* film of Fm-3m niobium nitride (100) on Fm-3m sodium iodide (100): r2SCAN+rVV10 with HSE06 band edges (remark: this method failed a lab check: a barrier's change between two metals on one substrate) Schottky barrier height for electrons 0.783 eV, Schottky barrier height for holes 3.69 eV